First-principles data

crystal & symmetry & case & method & result \\
\hline
WPt$_{2}$Ni & I-4m2 & keeping the TaPt$_{2}$Ni lattice & HSE & density of states within about 0.2 eV of the Fermi energy 0.394 states/eV per atom; near-E$_{F}$ spin polarization 14.69 %; maximum site-projected spin moment 0.870 μ_B \\
CaMgPtGe$_{2}$ & I-4m2 & - & HSE & computed band-gap energy 0.00 eV \\